crystal, theory, E − E_start [eV]
"Si: the Si(001) surface with 1 N and 3 O added, structure 052b8c", PBEsol, -3.25